DFT results

formula; symmetry; system; method; remark; result
the reaction Si2Cl6* → SiCl2SiCl3* + Cl* on Ni/Si-terminated NiSi(111) precovered with 1.7 CH2CHCH2 per nm²; -; 1.16 nm² cell; RPBE//rev-vdW-DF2; the reactant is unbound in this method, so this means little; activation energy (Ea) relative to the adsorbed reactant state 1.11 eV
intergranular diffusion of F along the Σ5 (310)[001] symmetrical tilt boundary in fcc Ir; -; -; RPBE; the same calculation in r2SCAN missed its lab check; "Q = E_f + Em along [001] (E_f = 0 if no defect must form) 2.29 eV; Q = E_f + Em along [1-30] (E_f = 0 if no defect must form) 1.47 eV; change in diffusion activation energy from bulk to boundary (direction of lowest activation energy) -1.33 eV; effective boundary activation energy with segregation, Qgb + E_seg, minus the bulk activation energy (lowest-Q direction) -2.99 eV"
lone Ge adatom on the Ru(0001)-(1×1)-H surface with H at the fcc sites; -; -; r²SCAN+rVV10; this method missed its lab check on barriers; Ed (hopping, easiest direction) 0.887 eV
monolayer SnSSe on monolayer ZrSe2, Se-Sn-S from the bottom, in AbC CbA stacking; -; registry given bottom first, anions in caps, strained to a shared lattice constant a; r²SCAN+rVV10; not checked against measurements; "energy difference relative to the AbC AcB stacking configuration 79.17 meV per unit cell; interlayer separation measured between the facing planes of atoms 3.747 Å; dipole potential step (upper vacuum relative to lower vacuum) -214.9 mV"
NiSi2; Fm-3m, cubic; vacancy-mediated Cr diffusion, on the Ni sublattice, in a pair with one Ni vacancy; DFT (r2SCAN); -; "net atomic charge of Cr from Bader analysis, lowest-energy state 0.06 e; Cr magnetic moment in the lowest-energy configuration 0 μ_B; relaxation volume in the lowest-energy state -8.1 Å³; shortest Cr-Si distance in the lowest-energy state 2.32 Å"
Ti; P63/mmc; Zn on Ti's site; RPBE on r²SCAN geometries; not checked against measurements; E_sol(Zn) vs. bulk Zn -0.25 eV
CdBr2 crystal; -; layered P63mc structure, 2 f.u. per primitive cell; r²SCAN-D4//rev-vdW-DF2; "the same calculation in rev-vdW-DF2 missed its lab check on differences between like compounds; melting and decomposition are ignored"; "log10(p_vap/Pa) at 25 °C -15.1; log10(p_vap/Pa) at 350 °C -0.2; log10(p_vap/Pa) at 400 °C 0.8; log10(p_vap/Pa) at 450 °C 1.7; sublimation point at 1 Torr 751 K"
zincblende ZnS; -; pair made of Ag on the Zn site and Cl on the S site, charge 0, atom: Cl with 3 Zn at 2.47 Å and 1 Ag at 2.83 Å, part of the defect; r²SCAN ΔSCF; such values missed their lab check, which had only other elements; "Cl 2p core-level binding energy shift relative to substitutional Cl on the S site in charge state +1 -0.56 eV; Cl 2p BE shift due to initial-state effects, relative to the Cl-on-S defect at q = +1 -0.59 eV; core-hole screening contribution to the Cl 2p binding-energy shift with respect to substitutional Cl_S with charge +1 0.03 eV"
Si3Ge:O (P-4m2, [O] = 7.5×10²⁰ cm⁻³, 2.08% of Si sites); -; long-range-ordered alloy, q = 0 dopant with periodic images, nearest neighbors 2 Si and 2 Ge, r2SCAN lattice of the undoped host, site point group mm2, no SOC; LAK on r²SCAN geometries; not checked against measurements; "doping-induced valence band edge shift (aligned at the host cores) -0.174 eV; spectral weight retained by the valence band edge 74 %; O share of the VB edge 1.9 %"
otherwise H-terminated Si(110); -; "band of the Si-Si stretch of SiH3 bonded to Si (mixed with the Si-Si stretch of SiH2 bonded to two Si; motion of the slab's own bonds; one mode per cell) at the reacting site before the step Si2H5* → SiH* + SiH4(g) (at two bonded surface atoms (Si-Si2H5 and Si-H)), cell area 1.3 nm²"; rev-vdW-DF2; "not checked against measurements; less sure, as it couples to atoms that were held"; per-cell infrared absorption intensity for light polarized normal to the surface 0.2 km/mol
non-crystalline HfO2 layer over a non-crystalline InGaZnO4 underlayer; -; "Hf atom (bonded to 6 O at 2.00 to 2.37 Å; 2.3 Å from the defect's centre; 3.6 Å into the amorphous HfO2 from the interface) at an O vacancy with added 2 H (charge +4; 5.3 Å into the amorphous HfO2 from the interface) in a stack"; PBEsol ΔSCF on HSE06 geometries; "atoms' shifts narrowly missed their lab check; one small model of the interface; includes a wider rearrangement of the stack; the passivant doesn't stay bonded at the defect; the frozen core made Hf's shifts 21% too large in test molecules"; "Hf 4f binding energy shift relative to the average inside the defect-free amorphous HfO2 0.58 eV; ΔE_init(Hf 4f) relative to the mean binding energy inside defect-free a-HfO2 0.50 eV; core-hole relaxation contribution to the Hf 4f chemical shift vs. the defect-free a-HfO2 interior average 0.08 eV"
low-cristobalite SiO2(101) (single-silanol coverage: 4.9 nm⁻²); -; "band of the Si-O stretch of O bonded to La and Si (the higher in wavenumber of 2 such; one mode per cell) at the reacting site after the step La-O-H* + Hf(NMe2)4 → La-O-Hf(NMe2)3* + HNMe2 (earlier: LaCp3 binds at O-H and loses Cp as CpH, then H2O replaces the grafted group's Cp with OH, releasing CpH (twice)), cell area 1.6 nm²"; DFT-PBEsol; "such values missed their lab check in r2SCAN+rVV10; another conformer than in r2SCAN+rVV10; other bonds also changed, which the equation doesn't show; the product may have lower forms"; harmonic frequency 1010 cm^-1